Formula & Case & Functional & Remark & Result \\
\hline
(0001) face of β-Si$_3$N$_4$ bearing 6.0 NH$_2$ and 6.0 NH per 100 Å² & reaction Ta-N-H* + BCl3 → Ta-N-BCl2* + HCl (next cycle's ligand exchange; following N-H* + TaCl5 → N-TaCl4* + HCl and then N-TaCl4* + NH3 → N-TaCl3(NH2)* + HCl and then N-TaCl3(NH2)* + NH3 → N-TaCl2(NH2)2* + HCl and then N-TaCl2(NH2)2* + NH3 → N-TaCl(NH2)3* + HCl and then N-TaCl(NH2)3* + NH3 → N-Ta(NH2)4* + HCl; the grafted Ta is bonded to one NH of the surface), 1.50 nm² cell & transition-state theory on r2SCAN+rVV10 & this method missed its lab check on barriers; the products lie above the transition state & log10(k/s⁻¹) from the adsorbed state at 100 °C 0.8; log10(k/s⁻¹) from the adsorbed state at 200 °C 3.3; log10(k/s⁻¹) from the adsorbed state at 300 °C 4.9; log10(k/s⁻¹) from the adsorbed state at 400 °C 6.0 \\
α-cristobalite SiO$_2$(101) slab terminated by 4.9 single Si–OH groups per nm² of surface & etch step (*O)3SiF + HF(g) + H2O(g) → (*O)2SiF2 + *OH + H2O(g) (HF breaking the Si-O back bond, with H2O as the proton's relay; biaxially strained by -2%), 1.57 nm² cell & transition-state theory on rev-vdW-DF2//r2SCAN+rVV10 & r2SCAN+rVV10 missed its lab check on barriers; the products lie above the transition state & log10(k/s⁻¹) for barrier crossing from the adsorbed state at 25 °C -10.1; log10(k/s⁻¹) for barrier crossing from the adsorbed state at 250 °C -0.9; log10(k/s⁻¹) for barrier crossing from the adsorbed state at 600 °C 4.0 \\
hydroxylated monoclinic-phase HfO$_2$ ($\bar{1}$11), OH site density 2.3 per nm² terminal plus 2.3 per nm² bridging & reaction Co(CO)3(NO) → Co(CO)2(NO)* + CO (neutral ligand's displacement), 1.31 nm² cell & transition-state theory on HSE06-D3(BJ)//r2SCAN+rVV10 & not checked against measurements; a higher saddle may lie on the way; a more strongly bound state lies off this path; its electronic state is in doubt; the products lie above the transition state & log10(k/s⁻¹) from the adsorbed state at 100 °C 3.1; log10(k/s⁻¹) from the adsorbed state at 200 °C 5.2; log10(k/s⁻¹) from the adsorbed state at 300 °C 6.6; log10(k/s⁻¹) from the adsorbed state at 400 °C 7.6 \\
Ge(100)-2×1 with both atoms of every dimer capped by a single H & reaction Ge-H* + TiCl4 → Ge-Cl* + TiHCl3 (ligand's swap with surface hydrogen), 1.28 nm² cell & transition-state theory on rev-vdW-DF2//r2SCAN+rVV10 & not checked against measurements; the products lie above the transition state & log10(k/s⁻¹) from the adsorbed state at 300 °C 3.5; log10(k/s⁻¹) from the adsorbed state at 400 °C 4.7 \\
otherwise clean Si(001)-2×1, with its top three layers of Ge & reaction Cl* + H* → HCl(g) (recombinative desorption) at the two atoms of one dimer (Ge-Cl and Ge-H), 2.36 nm² cell & transition-state theory on RPBE//r2SCAN+rVV10 & r2SCAN+rVV10 missed its lab check on barriers & log k (base 10, s⁻¹), 400 °C 2.8; log k (base 10, s⁻¹), 600 °C 5.2; log k (base 10, s⁻¹), 800 °C 6.7; log k (base 10, s⁻¹), 1000 °C 7.8 \\
otherwise H-covered Si(110) & reaction SiCl4(g) → SiCl3* + Cl* (dissociative adsorption) at two top atoms that face each other across a trough (bare Si and bare Si), 1.25 nm² cell & transition-state theory on rev-vdW-DF2//r2SCAN+rVV10 & r2SCAN+rVV10 missed its lab check on barriers & log10(k/s⁻¹) from the adsorbed state at 800 °C 10.7 \\